Sc2Te3 (R-3c)
functional: r2SCAN+rVV10
density: 5.22 g/cm³
energy above competing phases: 37 meV/atom
cohesive energy: 4.59 eV/atom
experiment: Sc2Te3 (hexagonal): density 5.29 g/cm³ (298 K); Sc2Te3 (phase not stated): cohesive energy 4.38 eV per atom (heats of formation)

ZrTi2N4 (C2/c, No. 15)
functional: r2SCAN meta-GGA
density: 4.95 g/cm³
energy above competing phases: 87 meV/atom
cohesive energy: 6.54 eV/atom

GdHBr (R-3m, No. 166)
functional: r2SCAN+rVV10
density: 6.31 g/cm³
energy above competing phases: -48 meV/atom
cohesive energy: 4.12 eV/atom
states at Fermi level: 0.11 per eV per atom

NbAuSn2 (P-1)
functional: r2SCAN meta-GGA
density: 10.13 g/cm³
energy above competing phases: 84 meV/atom
cohesive energy: 4.16 eV/atom
states at Fermi level: 0.45 per eV per atom

SrGe2Si2O7 (R-3)
functional: r2SCAN meta-GGA
density: 3.90 g/cm³
energy above competing phases: 11 meV/atom
cohesive energy: 5.79 eV/atom

antiperovskite Lu3InN (Pm-3m, No. 221)
functional: r2SCAN meta-GGA
density: 10.75 g/cm³
energy above competing phases: -67 meV/atom
cohesive energy: 5.18 eV/atom
states at Fermi level: 0.37 per eV per atom

Cs2RbK6P3 (P-3m1, No. 164)
functional: LAK
density: 2.89 g/cm³
energy above competing phases: 19 meV/atom

Rb4NaGeO3(NH)(NH2) (P-1)
functional: r2SCAN meta-GGA
density: 3.55 g/cm³
energy above competing phases: 12 meV/atom
cohesive energy: 3.41 eV/atom

Rh2PdSi3 (P212121, No. 19)
functional: r2SCAN meta-GGA
density: 8.34 g/cm³
energy above competing phases: 108 meV/atom
cohesive energy: 5.48 eV/atom
states at Fermi level: 0.32 per eV per atom

Pd2C (P-31m)
functional: r2SCAN meta-GGA
density: 9.35 g/cm³
energy above competing phases: 83 meV/atom
cohesive energy: 5.19 eV/atom
states at Fermi level: 0.62 per eV per atom

Cu2VO5 (P-1)
functional: r2SCAN meta-GGA
density: 4.52 g/cm³
energy above competing phases: 18 meV/atom
cohesive energy: 4.81 eV/atom

CoFe2In3GaO10 (R3m, No. 160)
functional: r2SCAN+U
density: 6.18 g/cm³
energy above competing phases: 18 meV/atom

CoTe2 (P-3m1)
functional: r2SCAN meta-GGA
density: 7.50 g/cm³
energy above competing phases: 16 meV/atom
cohesive energy: 3.24 eV/atom
states at Fermi level: 0.46 per eV per atom
experiment: CoTe2 (marcasite, Pnnm): density 8 g/cm³ (from X-ray cell), cohesive energy 3.1 eV per atom (atomization enthalpy at 298 K, emf cell)

BaCI (P-3m1, No. 164)
functional: SCAN
density: 4.12 g/cm³

CoGa3O6 (P-6m2, No. 187)
functional: r2SCAN+rVV10
density: 6.00 g/cm³
energy above competing phases: 131 meV/atom
cohesive energy: 4.94 eV/atom

Ru3Pd (R-3m)
functional: r2SCAN meta-GGA
density: 12.29 g/cm³
energy above competing phases: 10 meV/atom
cohesive energy: 5.74 eV/atom
states at Fermi level: 0.91 per eV per atom

Ag2CuF6 (Pnnn, No. 48)
functional: r2SCAN meta-GGA
density: 5.10 g/cm³
energy above competing phases: 47 meV/atom
cohesive energy: 3.12 eV/atom

MnAu6Zn (I4mm, No. 107)
functional: r2SCAN meta-GGA
density: 16.06 g/cm³
energy above competing phases: 19 meV/atom
cohesive energy: 3.33 eV/atom
states at Fermi level: 0.25 per eV per atom

MgV3O7 (Pnma)
functional: r2SCAN+U
density: 3.65 g/cm³
energy above competing phases: 29 meV/atom

α-B (R-3m, No. 166)
functional: r2SCAN meta-GGA
density: 2.48 g/cm³
energy above competing phases: 0 meV/atom
cohesive energy: 6.19 eV/atom
experiment: B (phase not stated): cohesive energy 565 kJ/mol (sublimation enthalpy); B (rhombohedral, R-3m): density 2.4 g/cm³

Zr3O (P6/mmm, No. 191)
functional: GGA-PBEsol
density: 6.85 g/cm³
energy above competing phases: 65 meV/atom
states at Fermi level: 0.35 per eV per atom

RuO(NO3)2 (P-421m, No. 113)
functional: r2SCAN+rVV10
density: 3.26 g/cm³
energy above competing phases: 0 meV/atom
cohesive energy: 4.14 eV/atom

ZrFe5Ge (P4/nmm, No. 129)
functional: r2SCAN meta-GGA
density: 7.53 g/cm³
energy above competing phases: 52 meV/atom
cohesive energy: 4.91 eV/atom
states at Fermi level: 0.69 per eV per atom

W4CrFePtCu (P4/nmm, No. 129)
functional: r2SCAN meta-GGA
density: 15.61 g/cm³
cohesive energy: 6.21 eV/atom
states at Fermi level: 0.521 per eV per atom

NbCuSiSb (P4mm, No. 99)
functional: r2SCAN+rVV10
density: 7.73 g/cm³
energy above competing phases: 66 meV/atom
cohesive energy: 4.97 eV/atom
states at Fermi level: 0.23 per eV per atom

Ca2Cu2Te3 (Pnma)
functional: r2SCAN meta-GGA
density: 5.31 g/cm³
energy above competing phases: 98 meV/atom
cohesive energy: 3.71 eV/atom

Mg9Tc(CN2)10 (P-3m1, No. 164)
functional: r2SCAN meta-GGA
density: 2.76 g/cm³
energy above competing phases: 55 meV/atom
cohesive energy: 5.47 eV/atom
states at Fermi level: 0.03 per eV per atom

Ag2ZnSb (I4/mmm)
functional: r2SCAN+rVV10
density: 8.96 g/cm³
energy above competing phases: 165 meV/atom
cohesive energy: 2.58 eV/atom
states at Fermi level: 0.34 per eV per atom

IrZn4C3 (P-1)
functional: r2SCAN meta-GGA
density: 8.10 g/cm³
energy above competing phases: 68 meV/atom
cohesive energy: 4.57 eV/atom
states at Fermi level: 0.15 per eV per atom

In2N (I-42d, No. 122)
functional: r2SCAN meta-GGA
density: 7.08 g/cm³
energy above competing phases: 266 meV/atom
cohesive energy: 3.00 eV/atom
states at Fermi level: 0.29 per eV per atom

KCO3 (P21212, No. 18)
functional: r2SCAN meta-GGA
density: 2.28 g/cm³
energy above competing phases: 72 meV/atom
cohesive energy: 4.92 eV/atom

Zn2GeO3 (R3c, No. 161)
functional: r2SCAN meta-GGA
density: 4.29 g/cm³
energy above competing phases: 125 meV/atom
cohesive energy: 4.00 eV/atom